DFT results

Calculations on MoV$_2$TaO$_6$ (space group No. 146) ((0001)-plane biaxial strain: +1.6%) with PBEsol (remark: doubtful) yield a cell volume per atom of 10.4 Å^3/atom.